## Ti$_{6}$FeTe$_{2}$ (space group P$\bar{6}$2m, hexagonal)
r2SCAN results
Ti 3d orbital occupancy per atom: 3.1
titanium 3d band centre (filled states only, Fermi level at zero): -1.55 eV
Fe 3d orbital occupancy per atom: 6.8
iron 3d band centre (filled states only, Fermi level at zero): -2.24 eV
Te 5s orbital occupancy per atom: 1.6
tellurium 5s band centre (filled states only, Fermi level at zero): -13.37 eV